First-principles data

| Crystal | Symmetry | System | Functional | Remark | Result |
|---|---|---|---|---|---|
| Cd1 Mg1 O2 | P4/mmm | - | rSCAN | - | K<sub>0</sub> 157 GPa |
| In1 N1 | - | (110) film, ~8 Å thick, outermost In replaced by Ga | PBE+D3(BJ) | - | mean density of states in a window of roughly ±0.2 eV centred on E<sub>F</sub> 0.287 states/eV per atom |
| C8 Ta1 Ti6 W1 | P2/m | - | SevenNet-l3i5 (machine-learned potential) | - | K<sub>0</sub> 259 GPa |
| Ba1 Ca1 Mo1 O6 Sr1 | F-43m | - | r2SCAN | - | volume 14.5 Å³/atom |
| As2 Cu1 Y1 | P4/nmm | (100)-oriented surface, 5.8 Å thin film | PBE | - | work function Φ 4.21 eV |
| AgAl3 | P4/mmm | under -1% of biaxial strain in the (001) plane | PBE | - | lattice constant a 2.860 angstrom; unit cell dimension c 8.045 angstrom |
| As2 Fe6 P1 | P-6 | - | PET-OMat-S (machine-learned potential) | - | K<sub>0</sub> 160 GPa |
| Al2 In1 P3 | Cm | cadmium replacing indium (CdIn), 1 out of 6 | r2SCAN | doubtful: it includes the strain energy of another functional's geometry | ΔE<sub>sub</sub> 1.36 eV |